{"compound": "potassium cadmium zinc arsenide (KCd2Zn2As3)", "space_group": "#166", "method": "HSE06", "calculated direct band gap [eV]": 0.511}